Calculated properties

trigonal Ir2Cu3Al3 (space group P3m1, no. 156), neutral Ir monovacancy (next to 4 Al and 7 Cu), 32-atom cell
functional: r2SCAN
average outward relaxation of the first-neighbor shell around the defect: -0.090 Å
maximum host-atom displacement Δr_max: 0.255 Å

ScNi4Ga (space group Cmmm), neutral Sc vacancy, 36-atom cell
functional: r2SCAN
average outward relaxation of the first-neighbor shell around the defect: -0.007 Å
maximum host-atom displacement Δr_max: 0.159 Å